Simulation summary

tetragonal FeIr<sub>2</sub>Rh (I-4m2, no. 119) (under 4 GPa pressure) was studied in HISS, where its electronic DOS in a window of about ±0.2 eV centered on the Fermi energy equals 0.396 states/eV per atom, its spin polarization ratio near the Fermi energy equals 8.00 % and its largest atomic spin magnetic moment equals 3.659 μ_B. hexagonal NbAuAl (P-6m2, no. 187) (in the unit cell of HfAuAl) was studied in hybrid DFT (HSE06), where its electronic DOS in a window of about ±0.2 eV centered on the Fermi energy equals 0.373 states/eV per atom and its mean Fermi velocity ⟨v<sub>F</sub>⟩ equals 3.662 10⁵ m/s. trigonal Rh<sub>2</sub>Al<sub>2</sub>Sn (P-3m1, no. 164) (in the unit cell of Rh<sub>2</sub>In<sub>2</sub>Sn) was studied in DFT (PBEsol) (remark: without LO-TO splitting), where its highest Γ-point phonon frequency equals 233 cm^-1. Within MGGAC, orthorhombic Mg<sub>2</sub>CdSc<sub>6</sub>Zn<sub>3</sub> (Cmmm, no. 65) is found to have an electronic DOS in a window of about ±0.4 eV centered on the Fermi energy of 0.733 states/eV per atom. Within WC, hexagonal WRu<sub>3</sub> (P6<sub>3</sub>/mmc, no. 194) (remark: doubtful: it includes the strain energy of another functional's geometry) is found to have a formation energy per atom of -0.07 eV per atom. AgZn2AlS4 (I-42m) was studied in GW (G₀W₀@r2SCAN), where its calculated VBM–CBM gap equals 3.27 eV. Within DFT (PBEsol), rhombohedral W<sub>2</sub>GaC (R3m, no. 160) (-1.2% biaxial strain parallel to (0001)) is found to have an electronic DOS in a window of about ±0.2 eV centered on the Fermi energy of 0.612 states/eV per atom, a mean Fermi velocity ⟨v<sub>F</sub>⟩ of 4.086 10⁵ m/s, an E(ε) − E(0) of 2.282 meV atom⁻¹ and an avg. in-plane stress (+ = tension) of -1.838 GPa. TaW3Ni2 (Fmm2) was studied in DFT (LDA) (remark: doubtful: it includes the strain energy of another functional's geometry), where its formation energy per atom equals -0.02 eV per atom. monoclinic Na<sub>2</sub>YBiTe<sub>3</sub>Se (Pm, no. 6) (-2% biaxial strain parallel to (010)) was studied in DFT (r2SCAN) (remark: without LO-TO splitting), where its highest Γ-point phonon frequency equals 181 cm^-1. Y3LuCo4 (Cm) (at 7.5 GPa) was studied in DFT (PBEsol), where its V/N equals 17.4 Å³ per atom. tetragonal MgScNO (P4/mmm, no. 123) was studied in DD-RSH-CAM, where its calculated VBM–CBM gap equals 2.35 eV. tetragonal KBa<sub>2</sub>SbO (P4/mmm, no. 123) was studied in MACE-MPA-0 (machine-learned potential), where its formation energy per atom equals -1.51 eV per atom. Within SOGGA, tetragonal CdHg<sub>3</sub>Te<sub>4</sub> (I-42m, no. 121) is found to have a V/N of 34.0 Å³ per atom. hexagonal Zr<sub>4</sub>C<sub>2</sub>SSe (P-6m2, no. 187) was studied in DFT (LDA), where its calculated VBM–CBM gap equals 0.00 eV. Within DFT (LDA), IrPtAl2 (Fm-3m) (remark: doubtful: the cell is unstable against strain in DFT) is found to have a C<sub>11</sub> of 154.8 GPa, a C<sub>12</sub> of 270.7 GPa and a C<sub>44</sub> of 111.1 GPa. rhombohedral GaAlN<sub>2</sub> (R3m, no. 160) (under 4 GPa pressure) was studied in N12, where its calculated lowest direct bandgap equals 3.139 eV. Within DFT (LDA), orthorhombic Ga<sub>4</sub>AlN<sub>4</sub>Sb (Imm2, no. 44) is found to have an electronic DOS in a window of about ±0.4 eV centered on the Fermi energy of 0.132 states/eV per atom. tetragonal GaB<sub>2</sub>N<sub>2</sub>P (I-4m2, no. 119) (-1% biaxial strain parallel to (110)) was studied in hybrid DFT (HSE06), where its calculated VBM–CBM gap equals 1.82 eV. Within DFT (PBEsol), V3Zn (P4/mmm) is found to have a θ<sub>D</sub> from elastic constants of 407.1 K. MnVCo6In4 (C2/m) was studied in DFT (PBEsol), where its electronic DOS in a window of about ±0.4 eV centered on the Fermi energy equals 0.753 states/eV per atom, its spin polarization ratio near the Fermi energy equals 2.47 %, its G<sub>VRH</sub> equals 66.48 GPa, its Young's modulus (Voigt–Reuss–Hill average) equals 175.7 GPa, its largest atomic spin magnetic moment equals 3.000 μ_B and its Poisson's ratio (Hill) equals 0.322. Within DFT (LDA), rhombohedral In<sub>5</sub>N<sub>4</sub> (R-3m, no. 166) is found to have an electronic DOS in a window of about ±0.2 eV centered on the Fermi energy of 0.082 states/eV per atom. Within DFT (PBEsol), orthorhombic K<sub>2</sub>O (Pnma, no. 62) is found to have an electron effective mass of 0.37 m_e. Within optB88-vdW, tetragonal Ba<sub>4</sub>SbSe<sub>2</sub>Br (I4/mmm, no. 139) is found to have a C<sub>33</sub> of 71.41 GPa, a C<sub>44</sub> of 12.68 GPa, a Poisson's ratio (Hill) of 0.244, a polycrystalline P-wave velocity of 3.470 km s⁻¹, a polycrystalline transverse sound velocity of 2.020 km s⁻¹ and a θ<sub>D</sub> from elastic constants of 195.3 K. Within AM05, trigonal GaAlNSb (P3m1, no. 156) (remark: doubtful: it includes the strain energy of another functional's geometry) is found to have a formation energy per atom of -0.30 eV per atom. tetragonal CdGeN<sub>2</sub> (I-42d, no. 122) was studied in DFT (LDA), where its formation energy per atom equals -0.42 eV per atom. Within r2SCAN-L, tetragonal RhNi<sub>2</sub>Al<sub>3</sub> (P4/mmm, no. 123) is found to have a V/N of 12.3 Å³ per atom. L12-ordered CoPt<sub>3</sub> was studied in optB86b-vdW, where its electronic DOS in a window of about ±0.4 eV centered on the Fermi energy equals 1.376 states/eV per atom, its spin polarization ratio near the Fermi energy equals -44.82 % and its largest atomic spin magnetic moment equals 1.909 μ_B. Experimentally, it has an ordered moment of 1.64 μB (Cu3Au type, for Co, atomically ordered). orthorhombic Sn<sub>2</sub>SeTe (Pmmn, no. 59) was studied in SCAN, where its electronic DOS in a window of about ±0.2 eV centered on the Fermi energy equals 0.138 states/eV per atom. InGaBAlP4 (Pm) (-2.4% uniaxial strain along [001]) was studied in hybrid DFT (HSE06), where its longest P–neighbour distance in the first coordination sphere equals 2.490 Å and its ⟨ε<sub>⊥</sub>⟩ equals 0.649 %. Within hybrid DFT (HSE06), In2GaBSbP3 (Pmm2) is found to have a calculated VBM–CBM gap of 0.97 eV. hexagonal HfPtGa (P-6m2, no. 187) was studied in DFT (PBEsol), where its electronic DOS in a window of about ±0.4 eV centered on the Fermi energy equals 0.574 states/eV per atom, its G<sub>VRH</sub> equals 74.83 GPa, its Young's modulus (Voigt–Reuss–Hill average) equals 195.8 GPa, its C<sub>11</sub> equals 329.8 GPa, its C<sub>12</sub> equals 151.6 GPa and its C<sub>13</sub> equals 117.3 GPa. VPt3 (Pm-3m) (+1.5% uniaxial strain along [001]) was studied in MEAM (force field) (remark: without LO-TO splitting), where its highest Γ-point phonon frequency equals 254 cm^-1.